Calculated properties

elemental mercury in P6/mmm, (10-10)-oriented surface, outermost layer Hg, subsurface Hg by r²SCAN -> outward shift δz of outer Hg atoms with respect to mid-slab -0.02 Å
ZnBeSe2 in P-4m2, (001) surface, ending in half a plane of Zn over Se by r²SCAN -> outward shift δz of outer Zn atoms with respect to mid-slab -1.09 Å